First-principles data

Ru in P63/mmc, Cu-Cl pair (Cu on Ru's site and Cl off-centre on a vacant Ru site), 96-site supercell, 3.68 Å apart, on lattice sites 4.27 Å apart, sharing 3 host neighbours, Cl beside 3 Ru by DFT-r2SCAN => shortest Cl-Ru interatomic distance 2.28 Å, off-centre shift of chlorine relative to its lattice site 0.58 Å